DFT results

[perturbation theory (r2SCAN)] cubic RbBaYWO6 (F-43m), temperature: 900, bands: hse06, carriers: electrons, doping: 19: electronic permittivity, as AMSET was given it = 4.3
[perturbation theory (r2SCAN)] monoclinic BaHgSnP2 (Cc), temperature: 600, bands: hse06, carriers: holes, doping: 19: electronic permittivity, as AMSET was given it = 13.5